Calculated properties

sapphire (Al2O3), defect pair of an oxygen interstitial and a substitutional yttrium impurity at the aluminum site, charge -1, spin 1/2, about C1 symmetry, nucleus: Al with 6 O at 1.84 to 2.02 Å, 1.84 Å from the atom with the most spin
functional: DD-PBE0 on HSE06 geometries
remark: this charge is never the stable one; the isotropic part lacks core polarization
²⁷Al Fermi contact coupling A_iso: -19.2 MHz
axial part b of the aluminum-27 hyperfine interaction (A∥ = A_iso + 2b): 1.00 MHz

wurtzite AlN, defect pair of a substitutional zirconium impurity at the aluminum site and a substitutional sulfur impurity at the nitrogen site, charge 0, spin 1, about C3v symmetry, nucleus: Al with 4 N at 1.87 to 1.96 Å, 2.76 Å from the atom with the most spin, mean of 3 alike
functional: DFT-HSE06
remark: the isotropic part lacks core polarization
²⁷Al Fermi contact coupling A_iso: 1.30 MHz
axial part b of the aluminum-27 hyperfine interaction (A∥ = A_iso + 2b): 0.64 MHz

C-type Y2O3, defect pair of a substitutional germanium impurity at the yttrium site and a substitutional aluminum impurity at the yttrium site, charge 0, spin 1/2, on the Y site with 6 O at a mean 2.28 Å and the Y site with 6 O at a mean 2.28 Å, about C1 symmetry, nucleus: Al with 4 O at 1.82 to 1.89 Å, part of the defect, 3.87 Å from the atom with the most spin
functional: DD-PBE0 on HSE06 geometries
remark: this charge is never the stable one; the isotropic part lacks core polarization
²⁷Al Fermi contact coupling A_iso: 0.05 MHz
axial part b of the aluminum-27 hyperfine interaction (A∥ = A_iso + 2b): -0.24 MHz

β-Si3N4, defect pair of a substitutional magnesium impurity at the silicon site and a substitutional aluminum impurity at the silicon site, charge 0, spin 1/2, about C1 symmetry, nucleus: Al with 4 N at 1.79 to 1.96 Å, part of the defect, 4.65 Å from the atom with the most spin
functional: DD-PBE0 on HSE06 geometries
remark: the isotropic part lacks core polarization
²⁷Al Fermi contact coupling A_iso: -0.52 MHz
axial part b of the aluminum-27 hyperfine interaction (A∥ = A_iso + 2b): 0.22 MHz